antipolar Pbca-HfO2 with 12.5% of the host cations replaced by yttrium and 3.12% of the oxygen sites left vacant to compensate, epitaxially strained to the (001) plane of the polar phase at -2% biaxial strain, in its own lowest-energy orientation, single Hf28Y4O62 SQS by r²SCAN+rVV10 => effective number of nearest neighbors of Y 6.7, mean bond distance of Y to its bonded neighbours 2.278 angstrom, effective number of nearest neighbors of Hf 6.6, mean bond distance of Hf to its bonded neighbours 2.122 angstrom, effective number of nearest neighbors of O 3.4, mean bond distance of O to its bonded neighbours 2.133 angstrom
antipolar Pbca-Hf0.5Zr0.5O2 with 12.5% of the host cations replaced by yttrium and 3.12% of the oxygen sites left vacant to compensate, epitaxially strained to the (001) plane of the polar phase at 0% biaxial strain, in its own lowest-energy orientation, single Hf14Zr14Y4O62 SQS by r²SCAN+rVV10 => effective number of nearest neighbors of Y 6.7, mean bond distance of Y to its bonded neighbours 2.285 angstrom, effective number of nearest neighbors of Hf 6.6, mean bond distance of Hf to its bonded neighbours 2.126 angstrom, effective number of nearest neighbors of Zr 6.6, mean bond distance of Zr to its bonded neighbours 2.144 angstrom
tetragonal P42/nmc HfO2 with Y and V substituting 9.38% and 9.38% of the cations, respectively, zero pressure, one Hf26Y3V3O64 SQS by r²SCAN+rVV10 => effective number of nearest neighbors of Y 7.5, mean bond distance of Y to its bonded neighbours 2.303 angstrom, effective number of nearest neighbors of Hf 6.4, mean bond distance of Hf to its bonded neighbours 2.124 angstrom, effective number of nearest neighbors of V 4.0, mean bond distance of V to its bonded neighbours 1.757 angstrom
monoclinic P21/c HfO2 co-doped with Y (6.25%) and W (3.12%) on the cation sublattice, zero pressure, one Hf29Y2WO64 SQS by r²SCAN+rVV10 => effective number of nearest neighbors of Y 6.7, mean bond distance of Y to its bonded neighbours 2.246 angstrom, effective number of nearest neighbors of Hf 6.7, mean bond distance of Hf to its bonded neighbours 2.126 angstrom, effective number of nearest neighbors of W 6.2, mean bond distance of W to its bonded neighbours 1.967 angstrom